Simulation summary

| Formula | Space group | System | Method | Result |
|---|---|---|---|---|
| MgGe2HfO5 | P3m1 | - | r2SCAN+rVV10 | a 3.188 Å; crystal density 5.263 g/cc; avg. NN distance r_NN 2.011 Å |
| Ga4AlAsPSb3 | Cm | - | DFT-PBE | a 13.98 Å; b-axis lattice constant 4.228 Å; unit-cell edge length c 10.36 Å; crystal density 4.843 g/cc; avg. NN distance r_NN 2.533 Å; interaxial angle β in the conventional cell 119.5 degrees |
| YH2F | P4/mmm | - | DFT-PBEsol | a 4.232 Å; unit-cell edge length c 4.290 Å; crystal density 2.375 g/cc; avg. NN distance r_NN 2.123 Å |
| Fe2CoB | I-4 | - | DFT-PBE | a 8.503 Å; unit-cell edge length c 4.229 Å |
| NbWS2Se2 | P3m1 | -2.4% biaxial strain in the (0001) plane | PBE+D3(BJ) | a 3.207 Å; unit-cell edge length c 12.40 Å; crystal density 7.501 g/cc; avg. NN distance r_NN 2.464 Å; min. Se–1NN distance 2.531 Å; first-shell Se bond distance (max.) 2.568 Å |
| La2FeCoO6 | P-1 | - | DFT-PBEsol | a 5.376 Å; b-axis lattice constant 5.383 Å; unit-cell edge length c 5.398 Å; crystal density 7.269 g/cc; avg. NN distance r_NN 2.009 Å; min. O–1NN distance 1.902 Å |
| GaAlPSb | Pmm2 | +2% biaxial strain in the (010) plane | DFT-PBEsol | a 4.170 Å; b-axis lattice constant 4.051 Å; unit-cell edge length c 5.918 Å; crystal density 4.143 g/cc; avg. NN distance r_NN 2.481 Å; min. Sb–1NN distance 2.610 Å |
| LuScO2Br2 | P4mm | - | PBE+D3(BJ) | a 3.669 Å; unit-cell edge length c 8.272 Å; crystal density 6.141 g/cc; avg. NN distance r_NN 2.431 Å; min. Sc–1NN distance 2.093 Å; first-shell Sc bond distance (max.) 2.093 Å |